DFT results

crystal  case  theory  remark  result
Si-Si oxidation in the Si(OH)₃-SiH₃ silicon cluster model by Br₂(aq)  +3 explicit H2O, 1 M etchant, 1-step oxidation  PBE0-D3(BJ)/SMD//B3LYP-D4  this method missed its lab check  Gibbs energy barrier at 25 °C (largest rise from the reactants or any minimum reached first) 54.9 kJ/mol; log10 of the Eyring rate per bond in s⁻¹ (25 °C, 1 mol/L of etchant) 3.2
Hf–N bond cleavage in Hf(OH)₃-NHHf(OH)₃ (a cluster model of an oxidized hafnium nitride surface) by HF₂⁻ in aqueous solution  3 additional explicit waters, etchant concentration 1 mol/L, via initial coordination of the entering group to the metal  ωB97M-V/SMD//B3LYP-D4  this method missed its lab check; the metal has fewer neighbors than in many solids, so may react far more easily than its film; the metal may hold too few waters; ωB97M-V's barriers on metals are below measured ones; forms with a further bridge, which can be much lower, were left out  Gibbs energy barrier at 25 °C (largest rise from the reactants or any minimum reached first, even off the path) 96.5 kJ/mol; log10 of the Eyring rate per bond in s⁻¹ (25 °C, 1 mol/L of etchant) -4.1
aqueous oxidation of the Si-H bond of Si(SiH3)(PH2)(OH)-H (a cluster model of silicon with phosphorus) by H2O2  3 extra explicit H2O, [etchant] = 1 M, multistep oxidation, not the lowest path found  LC-ωPBE-D3(BJ)/SMD//B3LYP-D4  this method missed its lab check  Gibbs energy barrier at 25 °C (largest rise from the reactants or any minimum reached first) 149.6 kJ/mol
In–N bond cleavage in In(OH)₂(H₂O)-NHIn(OH)₂(H₂O) (a cluster model of InN) by F⁻ in aqueous solution  3 additional explicit waters, etchant concentration 1 mol/L, via initial coordination of the entering group to the metal  ωB97M-V/C-PCM//B3LYP-D4  this method missed its lab check; the metal has fewer neighbors than in many solids, so may react far more easily than its film; the metal may hold too few waters; ωB97M-V's barriers on metals are below measured ones; forms with a further bridge, which can be much lower, were left out  Gibbs energy barrier at 25 °C (largest rise from the reactants or any minimum reached first) 66.5 kJ/mol; log10 of the Eyring rate per bond in s⁻¹ (25 °C, 1 mol/L of etchant) 1.1
the aqueous cleavage of the Si-N bond of Si(OH)3-NH2 (a cluster model of silicon nitride) by F⁻  1 further explicit water, etchant at 1 mol/L, associative path  LC-ωPBE-D3(BJ)/SMD//B3LYP-D4  this method missed its lab check; with so few waters the separated reactants lie too high, so the etchant seems too reactive; ωB97M-V's Si-N barriers are far below those from measured etch rates  Gibbs energy barrier at 25 °C (largest rise from the reactants or any minimum reached first) 25.1 kJ/mol; log10 of the Eyring rate per bond in s⁻¹ (25 °C, 1 mol/L of etchant) 8.4
the aqueous cleavage of the Si-Si bond of Si(OH)3-SiH3 (a cluster model of silicon) by HF  4 further explicit waters, etchant at 1 mol/L, associative path  ωB97M-V/C-PCM//B3LYP-D4  this method missed its lab check  Gibbs energy barrier at 25 °C (largest rise from the reactants or any minimum reached first) 73.4 kJ/mol; log10 of the Eyring rate per bond in s⁻¹ (25 °C, 1 mol/L of etchant) -0.1
aqueous Si-N acid hydrolysis of Si(NH₂)₃-NHSi(OH)₃ (SiN cluster model) with H₃O⁺  3 added explicit waters, c(etchant) = 1 mol/L, along the associative path  PBE0-D3(BJ)/SMD//B3LYP-D4  this method missed its lab check; probably overstates the barrier, as another protonated group would leave first; ωB97M-V's Si-N barriers are far below those from measured etch rates  Gibbs energy barrier at 25 °C (largest rise from the reactants or any minimum reached first) 62.2 kJ/mol; log10 of the Eyring rate per bond in s⁻¹ (25 °C, 1 mol/L of etchant) 1.9
aqueous-phase oxidation of SiH₂(OH)-SnH₃ (a cluster representing SiGeSn) at the Si-Sn bond by the HO₂⁻ ion  3 additional explicit water molecules, 1 M etchant, stepwise oxidation  LC-ωPBE-D3(BJ)/SMD//B3LYP-D4  this method missed its lab check  Gibbs energy barrier at 25 °C (largest rise from the reactants or any minimum reached first) 55.4 kJ/mol; log10 of the Eyring rate per bond in s⁻¹ (25 °C, 1 mol/L of etchant) 3.1
reaction GeH₂F-GeH₃ + H2O (Ge-Ge cleavage, aqueous, Ge cluster model)  associative pathway in pure water, 3 extra explicit H2O  ωB97M-V/SMD//B3LYP-D4  this method missed its lab check; ωB97M-V's barriers for Ge and SiGe are far above those from measured etch rates  Gibbs energy barrier at 25 °C (largest rise from the reactants or any minimum reached first) 149.9 kJ/mol; log10 of the Eyring rate per bond in s⁻¹ (25 °C, in pure water) -13.5
OH⁻-mediated Si–N bond breaking in the Si(NHSiH₃)(OH)₂-NHSiH₃ cluster model of silicon nitride in water  3 additional explicit water molecules, 1 M etchant, associative pathway, not the lowest path found  ωB97M-V/C-PCM//B3LYP-D4  this method missed its lab check; ωB97M-V's Si-N barriers are far below those from measured etch rates  Gibbs energy barrier at 25 °C (largest rise from the reactants or any minimum reached first) 69.0 kJ/mol
OH⁻ attack on Si(GeH₃)(OH)₂–H (molecular model of SiGe) in water with rupture of the Si–H bond  3 additional explicit water molecules, 1 M etchant, associative pathway, not the lowest path found  ωB97M-V/SMD//B3LYP-D4  this method missed its lab check  Gibbs energy barrier at 25 °C (largest rise from the reactants or any minimum reached first) 48.3 kJ/mol
H₂SO₄-promoted Si–N hydrolysis of the silicon nitride model cluster Si(NH₂)₂(OH)-NHSiH₃ in water  1 M pre-complexed etchant, +3 explicit H2O, associative route, alternative to the lowest route found  ωB97M-V/C-PCM//B3LYP-D4  this method missed its lab check; ωB97M-V's Si-N barriers are far below those from measured etch rates  Gibbs energy barrier at 25 °C (largest rise from the reactants or any minimum reached first) 51.4 kJ/mol